DFT (PBEsol) predicts that the (001) surface of δ′-Ti2N (I41/amd) (4.4 Å film) has a work function Φ of 3.37 eV.

DFT (PBEsol) predicts that the S$_{P}^{0}$ defect in YPbPS (P4/mmm) (32-atom supercell) has a mean outward displacement of first-shell atoms from the defect site of 0.054 Å and a largest displacement magnitude among host-lattice atoms of 0.095 Å.

PBEsol+U gives La$_2$CrAlO$_6$ (R$\bar{3}$) a maximum spin magnetic moment on a single atom of 2.857 Bohr magnetons.

DFT (PBEsol) predicts that the (11-20) surface of nickeline (NiAs) (P63/mmc) (7.2 Å film) has a specific surface energy of 1.17 J/m2.

DFT (PBEsol) predicts that MgLa$_6$Al (P4/mmm) has a mean density of states in a window of roughly ±0.4 eV centred on E$_F$ of 1.270 states/eV per atom.

Tersoff (force field) predicts that a (11$\bar{2}$0)-oriented surface of C$_7$Si (P3m1) (6.6 Å thick layer) has a specific surface energy of 0.70 J/m2.

DFT (PBE) predicts that the P$_{C}$ defect (site 1 of 2) in Si$_3$C$_2$Ge (P2$_1$) (1 of 8 replaced) (remark: doubtful) has a net spin magnetization integrated over the cell of 0.259 Bohr magnetons and a maximum spin magnetic moment on a single atom of 0.006 Bohr magnetons.

PET-MAD-S 1.6 (machine-learned potential) gives the (001) surface of ThGe2 (Cmcm) (7.9 Å film) a specific surface energy of 0.97 J/m2.

DFT (PBE) gives the V$_{Ba}^{0}$ defect in Ba$_2$AlTaO$_6$ (P4/mmm) (40-atom supercell) (remark: doubtful: the moment doesn't fit the electron count, so bands are partly filled on this k-mesh) a calculated max. energy gap near E$_F$ of 1.282 eV and a calculated occupied-unoccupied gap of 0.000 eV.

DFT (r2SCAN) predicts that NiFeSb (R3m) has an a-axis lattice constant of 4.085 Å and a c-axis lattice parameter of 10.25 Å.

DFT (r2SCAN) gives Te substituting for Sb in In4PAs2Sb (R3m) (1 in 4) an a-axis lattice constant of 4.386 Å, a c-axis lattice parameter of 42.84 Å, an average distance from the dopant site to its 4 nearest neighbors of 2.901 Å and a relative change in volume per atom of 1.047 %.

PBE+D3(BJ) gives a freestanding sheet of GaS (R3m) (1-layer-thick film) a CBM depth below vacuum of 3.70 eV.

DFT (PBEsol) predicts that the V$_{Fe}^{0}$ defect in FeNiB$_2$ (I$\bar{4}$m2) (relative to the pure elements, supercell of 32 atoms) has an E$_{form}$ of 1.88 eV.

DFT (PBEsol) predicts that a (11$\bar{2}$0)-oriented surface of Cd$_3$HgSeTe$_3$ (R3m) (9.1 Å thick layer) has an ionization potential (IP) of 5.27 eV.

DFT (PBE) gives TiGeO$_4$ (Pmn2$_1$) a calculated band-gap energy of 1.68 eV.

DFT (PBE) predicts that a (11$\bar{2}$0)-oriented surface of ZnSiN$_2$ (R3m) (4.6 Å thick layer) has an ionization potential (IP) of 5.55 eV.

DFT (PBE) gives In$_3$P$_2$As (I$\bar{4}$m2) (remark: without LO-TO splitting) a highest optical phonon frequency at Γ of 304 cm-1.

DFT (PBE) gives WTiO4 (Cmmm) an enthalpy of formation of -2.39 eV per atom.

DFT (PBEsol) predicts that the V$_{Na}^{0}$ defect in rock-salt NaI (32-atom supercell) has a mean outward displacement of first-shell atoms from the defect site of 0.058 Å and a largest displacement magnitude among host-lattice atoms of 0.058 Å.

hybrid DFT (HSE06) gives Al3InGaAs5 (Pm) (remark: doubtful: it includes the strain energy of another functional's geometry) an alloy formation enthalpy from the Cm parent compounds In$_4$GaAs$_5$ and Al$_4$GaAs$_5$ of 5.390 meV atom⁻¹.

DFT (PBE) gives In$_4$SbAs$_3$ (P$\bar{4}$3m) an average volume per atom of 31.3 Å3/atom.

DFT-LDA gives Zn substituting for Ga (site 2 of 2) in GaAlAs2 (Cm) (1 in 9) (remark: doubtful: it includes the strain energy of another functional's geometry) an energy of substitution of 0.90 eV.

DFT (PBE) predicts that a (010)-oriented surface of FeNiGe$_2$ (Pmn2$_1$) (16.4 Å thick layer) (remark: doubtful) has a work function Φ of 4.74 eV.

DFT (PBE) gives a neutral Sr vacancy in tetragonal SrTiO3 (I4/mcm) (40-atom cell, from the pure elements) an E$_{form}$ of 8.31 eV.